Formula	Space group	Case	Functional	Remark	Highest zone-center phonon frequency [cm⁻¹]
hexagonal Sr$_3$GaPO$_3$	No. 194	-	r2SCAN	without LO-TO splitting	813
tetragonal Rb$_2$KTeH	No. 123	+3% uniaxial deformation along [100], cell otherwise fixed	PBEsol	without LO-TO splitting	696
Zr4Fe2Pd2Bi3Sb	C2	-	HSE06	without LO-TO splitting	244
tetragonal MgBe$_2$ZnSe$_4$	No. 111	-	PET-OMat-S (machine-learned potential)	without LO-TO splitting	501